Computed values

gaseous GeMe3(dmp), name: (3-dimethylaminopropyl)trimethylgermane
functional: ωB97X-D3(BJ)
θ_max(C–Ge–N): 139 deg